| Formula | System | Functional | Remark | Largest atomic Hirshfeld spin population, on Si, charge state 0 [μ_B] |
|---|---|---|---|---|
| nitrogen vacancy (V_N) in the vicinity of the Si₄O₅N₂/Si(001) interface | interface 1, depth 1.7 Å into a-Si₄O₅N₂, 3 silicon neighbors | HSE06 hybrid DFT | one site in one model; the carrier is trapped on other atoms nearby; its rebonding leaves an atom further out short of a bond | 0.47 |